clean, 2×1-reconstructed three-layer Ge film on Si(001), reaction SiHCl3(g) → SiHCl2* + Cl* (dissociative adsorption; the two halves go to the two atoms of one dimer) at whichever two nearby dimer atoms give the lowest path (bare Ge and bare Ge), 2.36 nm² supercell
functional: transition-state theory on RPBE//r2SCAN+rVV10
remark: r2SCAN+rVV10 missed its lab check on barriers
log10 of the rate of crossing the barrier in s⁻¹ (from the gas at 1 Torr, per free site, 400 °C): -5.6
log10 of the rate of crossing the barrier in s⁻¹ (from the gas at 1 Torr, per free site, 600 °C): -4.0
log10 of the rate of crossing the barrier in s⁻¹ (from the gas at 1 Torr, per free site, 800 °C): -3.0
log10 of the rate of crossing the barrier in s⁻¹ (from the gas at 1 Torr, per free site, 1000 °C): -2.3

Cl-covered Si(001)-2×1 with rebonded SB steps, reaction H(g) + Cl* → HCl(g) (abstraction by a radical) at a surface Si atom that is rebonded to a step, 4.73 nm² cell
functional: transition-state theory on HSE06-D3(BJ)//r2SCAN+rVV10 with a CCSD(T) cluster correction
remark: r2SCAN+rVV10 missed its lab check on barriers
log10 of the rate of crossing the barrier in s⁻¹ (from the gas at 1 Torr, per free site, 400 °C): 2.1
log10 of the rate of crossing the barrier in s⁻¹ (from the gas at 1 Torr, per free site, 600 °C): 3.0
log10 of the rate of crossing the barrier in s⁻¹ (from the gas at 1 Torr, per free site, 800 °C): 3.6
log10 of the rate of crossing the barrier in s⁻¹ (from the gas at 1 Torr, per free site, 1000 °C): 4.0

α-cristobalite SiO2(101) with 4.9 Si-H per nm², etch step (*O)3SiH + H2O(g) → (*O)3Si(OH) + H2(g) (H2O replacing H), cell area 1.63 nm²
functional: transition-state theory on HSE06-D3(BJ)//r2SCAN+rVV10 with a CCSD(T) cluster correction
remark: r2SCAN+rVV10 missed its lab check on barriers
log10 of the rate of crossing the barrier in s⁻¹ (from the gas at 1 Torr, per free site, 25 °C): -24.6
log10 of the rate of crossing the barrier in s⁻¹ (from the gas at 1 Torr, per free site, 250 °C): -13.2
log10 of the rate of crossing the barrier in s⁻¹ (from the gas at 1 Torr, per free site, 600 °C): -6.9
log10 of the rate constant of crossing the barrier in s⁻¹ (from the adsorbed state, 25 °C): -17.6

amorphous Si3N4 with 4.3 NH2 and 4.3 NH per nm², etch step (*N)2Si(OH)2 + H2O(g) → (*N)Si(OH)3 + *NH (H2O breaking the Si-N back bond; once the site has reacted with 1 H2O), at the Si that starts bonded to O at 1.63, O at 1.66, N at 1.75 and N at 1.79 Å, whose 1.75 Å bond breaks, 1.16 nm² cell
functional: transition-state theory on r2SCAN+rVV10
remark: this method missed its lab check on barriers; its edge-sharing tetrahedra may be unusually reactive; one patch of a glass that a learned potential made; one site of one small amorphous model; the surface is metastable, as it has a lower form
log10 of the rate of crossing the barrier in s⁻¹ (from the gas at 1 Torr, per free site, 25 °C): -18.4
log10 of the rate of crossing the barrier in s⁻¹ (from the gas at 1 Torr, per free site, 250 °C): -10.0
log10 of the rate of crossing the barrier in s⁻¹ (from the gas at 1 Torr, per free site, 600 °C): -5.4
log10 of the rate constant of crossing the barrier in s⁻¹ (from the adsorbed state, 25 °C): -17.1
log10 of the rate constant of crossing the barrier in s⁻¹ (from the adsorbed state, 250 °C): -4.7
log10 of the rate constant of crossing the barrier in s⁻¹ (from the adsorbed state, 600 °C): 1.8